DFT results

[HSE12] MgSc2Hf in No. 166, point defect Sc_Hf×, 36-atom supercell: density of states within about 0.4 eV of the Fermi level = 0.701 states/eV per atom